Calculated properties

Calculations on a Ni dopant on a Zn site (site 1 of 4) in intermetallic Ti₃NbZn₈ [P3m1, trigonal] (1 in every 24 substituted) with r²SCAN+rVV10 (remark: doubtful: it includes the strain energy of another functional's geometry) yield an energy of substitution of -0.03 eV.
Calculations on a Sn dopant on a Mg site in intermetallic Mg₄Pd₃In [P4/mmm, tetragonal] (1 in every 16 substituted) with DFT (r2SCAN) yield an energy of substitution of 0.41 eV.
Calculations on a Mn dopant on a Pd site (10-fold site) in palladium sulfide Pd₅S₂ [P1̄, triclinic] (1 in every 20 substituted) with DFT-PBEsol yield an energy of substitution of -0.24 eV.
With DFT-PBEsol, we obtain for W substituting for Ti in TiIrSi [Pnma] (1 in 8) an energy of substitution of 1.58 eV.